Computed values

Formula & Space group & Case & Method & Computed band gap [eV] & experimental value \\
\hline
SrGeMoO6 & P312, #149 & -2.25% (11-20) biaxial strain & optB86b-vdW & 1.9 & - \\
Cd3Be3SSe5 & P3m1 & -3% biaxial strain in the (0001) plane & HSE06@PBE & 1.4 & - \\
WMoC2O2 & Cm, #8 & ε_[010] = -1%, uniaxial & PBE+D3(BJ) & 0.0 & - \\
MgAlSe2I & P2/m, #10 & shear strain of +1.8% between the [001] and [010] directions & DFT (PBEsol) & 1.0 & - \\
Bi2TaS3 & P-3m1 & at 1 GPa & DFT (PBE) & 0.0 & - \\
InGaP2 & P3m1 & +1.6% biaxial strain in the (0001) plane & AM05 & 0.4 & unstrained In0.5Ga0.5P (alloy): band gap 1.99 eV (13 K, direct) \\
TaO2H & P4/mmm & - & DFT (PBE) & 1.3 & - \\
cristobalite-like boron arsenate & - & ε_[110] = +3%, uniaxial & DFT (PBE) & 4.2 & - \\